Calculated properties

formula	symmetry	system	functional	remark	work function Φ [eV]
Ca3Pd2Au7 (100)	C2/m, No. 12	thickness t = 9.0 Å	DFT (PBEsol)	-	4.0
TaOI2	-	neutral vacant I site (Va_I) (site 1 of 2) in a sheet, cell size N_atoms = 32	DFT (LDA)	doubtful	3.9
CrB-type titanium monoboride (100)	-	thickness t = 4.9 Å	DFT (PBEsol)	-	3.9
CrAl3	-	(0001) film, approx. thickness 9 Å, Ga instead of the outermost Al	HSE12s	doubtful	4.1